Calculated properties

FeIr3 (Pm-3m), -0.8% uniaxial strain along [001] by PET-OMat-S (machine-learned potential) => atomic volume 13.9 Å^3/atom
BeCN$_{2}$ (I$\bar{4}$2d) by GLLB-SC (remark: doubtful: the differences between the cells may be largely numerical noise or rounding) => m$_{h}$* (harmonic average over directions) 1.928 mₑ
Ni$_{2}$CuSn intermetallic (Amm2) by r²SCAN => heat of formation -0.09 eV/atom
WHf2O6 (C2) by GGA-PBEsol => atomic volume 22.4 Å^3/atom
GaAl$_{3}$BP$_{5}$ (R3m), (10$\bar{1}$0)-plane biaxial strain: -0.5% by GW (G0W0 from PBEsol) => computed smallest direct gap 1.756 eV
RuMoS$_{4}$Cl (P4/nmm) by HSE (remark: doubtful: it includes the strain energy of another functional's geometry) => heat of formation -0.16 eV/atom
cesium sodium iron bromide Cs$_{2}$NaFeBr$_{6}$ (Fm$\bar{3}$m) by HSE (remark: not the ground state; doubtful) => m$_{h}$* (harmonic average over directions) 1.304 mₑ
hafnium platinum oxide HfPtO$_{4}$ (C2/m) by vdW-DF-cx (remark: doubtful) => electron effective mass m* 3.73 mₑ
Nd2FeIrO6 (P4/mmm) by GGA-PBEsol => mass density 8.997 g cm⁻³, average distance from each atom to its closest neighbor 2.074 Å, cell length a 3.882 Å, c 7.747 Å, avg. NN distance at the Ir site (6 neighbors) 1.952 Å
ordered Cu$_{3}$Sn$_{0.5}$Ge$_{0.5}$ (P4/mmm) by PET-OMat-S (machine-learned potential) => atomic volume 13.7 Å^3/atom
ordered Mo$_{0.25}$W$_{0.75}$Rh$_{2}$ (Pm) by r²SCAN => atomic volume 14.2 Å^3/atom
Cu$_{2}$InGa$_{4}$ intermetallic (C2/m) by PET-MAD-S 1.6 (machine-learned potential) => atomic volume 17.1 Å^3/atom
AuPTe (Cm) by WC (remark: doubtful: the k-mesh, or the interpolation on it, may be too coarse) => density of states within about 0.2 eV of the Fermi energy 0.310 states/eV per atom
hafnium zirconium selenide HfZr$_{2}$Se$_{6}$ (P$\bar{3}$1c) by r2SCAN+D3(BJ) => m$_{h}$* (harmonic average over directions) 0.539 mₑ, E − E(P$\bar{3}$1m order, 67% unlike pairs) -0.016 meV/atom
Li$_{2}$GeTe$_{3}$ (Imm2) by SCAN0 (remark: doubtful) => computed band gap 1.39 eV
strontium molybdenum oxide Sr$_{2}$Mo$_{3}$O$_{8}$ (C2/m), using the Sr$_{2}$Ti$_{3}$O$_{8}$ cell parameters by r²SCAN => average distance from each atom to its closest neighbor 2.037 Å, avg. NN distance at the Mo site (6 neighbors) 2.055 Å